DFT results

Q: What does r²SCAN give for CuAl2 (copper dialuminide) in I4/mcm (C16 structure, in shear on (110) along [1-11], other stresses relaxed)?
A: The volume change (at 18.4% shear strain) is 0.7 %, the volume change (at 19.2% shear strain) is 0.9 %, the volume change (at 21% shear strain) is 1.0 %, the volume change (at 22.8% shear strain) is 1.2 % and the volume change (at 24.5% shear strain) is 1.3 %.

Q: What does r²SCAN give for Ru (ruthenium metal) in Fm-3m (under a constant hydrostatic pressure of 8 GPa, in tension along [100], other stresses relaxed, stress and strain counted from the hydrostatic state) (remark: past the first instability in r2SCAN)?
A: The volume change (at 25% tensile strain) is 11.4 %, the volume change (at 27.5% tensile strain) is 12.6 %, the volume change (at 30% tensile strain) is 13.8 % and the volume change (at 32.5% tensile strain) is 14.8 %.

Task: estimate the r²SCAN result for Ag (elemental silver) in Fm-3m (in tension along [111], other stresses relaxed) (remark: past the first instability in r2SCAN).
Answer: volume change (at 10% tensile strain) 5.4 %, volume change (at 12.5% tensile strain) 7.0 %, volume change (at 15% tensile strain) 8.7 %, volume change (at 17.5% tensile strain) 10.6 %, volume change (at 20% tensile strain) 12.4 % and volume change (at 21.3% tensile strain) 13.4 %

Task: estimate the r²SCAN result for TaAl3 in I4/mmm (D022 structure, in uniaxial strain normal to (001), lateral lattice held) (remark: past the first instability in r2SCAN).
Answer: volume change (at 18% tensile strain) 18.0 %, volume change (at 21% tensile strain) 21.0 %, volume change (at 24% tensile strain) 24.0 %, volume change (at 27% tensile strain) 27.0 % and volume change (at 30% tensile strain) 30.0 %

Task: estimate the r²SCAN result for Al3Sc in Pm-3m (L12 structure, in shear on (110) along [1-10], other stresses relaxed).
Answer: volume change (at 19.2% shear strain) 2.2 % and volume change (at 21% shear strain) 2.5 %

Q: What does r²SCAN give for MgAl2O4 (magnesium aluminum oxide) in Fd-3m (spinel structure, in shear on (111) along [11-2], other stresses relaxed) (remark: past the first instability in r2SCAN)?
A: The volume change (at 52.5% shear strain) is -0.9 %.

Task: estimate the r²SCAN result for WC (tungsten monocarbide) in P-6m2 (WC-type structure, in compression along [10-10], other stresses relaxed) (remark: past the first instability in r2SCAN).
Answer: volume change (at 16% compressive strain) -6.9 %, volume change (at 17% compressive strain) -6.9 % and volume change (at 18% compressive strain) -6.5 %

Q: What does r²SCAN give for RuSi (ruthenium monosilicide) in Pm-3m (under a constant hydrostatic pressure of 4 GPa, in tension along [111], other stresses relaxed, stress and strain counted from the hydrostatic state)?
A: The volume change (at 1% tensile strain) is 0.3 %, the volume change (at 2.5% tensile strain) is 0.8 %, the volume change (at 5% tensile strain) is 1.7 % and the volume change (at 7.5% tensile strain) is 2.7 %.